| crystal | symmetry | system | functional | remark | top optical phonon [cm-1] |
|---|---|---|---|---|---|
| trigonal Y4Sb2S3 | P-3m1, #164 | constrained to the Bi4Sb2S3 lattice | HSE06+D3(BJ) | without LO-TO splitting | 267 |
| SrMgIn2Al | I-4m2 | - | PET-OMAD-S (machine-learned potential) | without LO-TO splitting | 231 |
| orthorhombic Y2SSe2 | Immm, #71 | - | PET-OMAD-S (machine-learned potential) | without LO-TO splitting | 275 |
| BaSrCa2Sb2O | I4mm | -1.2% biaxial strain in the (001) plane | r²SCAN | without LO-TO splitting | 305 |
| BAl6P6As | R3m | - | r²SCAN | without LO-TO splitting | 710 |
| rhombohedral MgBiO3 | R3, #146 | - | GGA-PBEsol | without LO-TO splitting | 578 |
| rhombohedral InCrO2 | R-3m, #166 | (11-20) plane strained biaxially by +0.5% | MACE-MPA-0 (machine-learned potential) | without LO-TO splitting | 565 |
| orthorhombic HfPd5 | Cmmm, #65 | - | GGA-PBEsol | without LO-TO splitting | 207 |